{"formula": "Y5Zn4Ga", "sg": "P4/mmm", "xc": "r2SCAN", "mean atomic volume [Å³ per atom]": 22.7}
{"formula": "Ni3PtGe4", "sg": "Pm", "xc": "r2SCAN", "avg. Im ε_inter for λ from 800 to 2500 nm": 27}